Simulation summary

When Bi8O8TeSe3 (No. 12) is calculated with SevenNet-l3i5 (machine-learned potential), the bulk modulus B is 75 GPa. We ran MACE-MPA-0 (machine-learned potential) on SiCO4 (Cc) and found that its bulk modulus B is 62 GPa. We ran PBE on CdZnSSe (No. 156) and found that its bulk modulus B is 52 GPa. When LiNbO3-type LiTaO3 is calculated with PBE, the bulk modulus B is 121 GPa. Measurements on LiTaO3 (R3c) find a bulk modulus of 125.9 GPa (single crystal, 298 K, constant E, Reuss value from measured single-crystal elastic constants). When Mo3MnAl2 (No. 99) is calculated with MACE-MPA-0 (machine-learned potential), the bulk modulus B is 180 GPa. We ran MACE-MPA-0 (machine-learned potential) on Ni2GaAs (No. 26) and found that its bulk modulus B is 109 GPa. When NaLiGa2Te4 (No. 82) is calculated with PBEsol, the bulk modulus B is 27 GPa. We ran r2SCAN on TaNbP2O10 (No. 99) and found that its bulk modulus B is 127 GPa.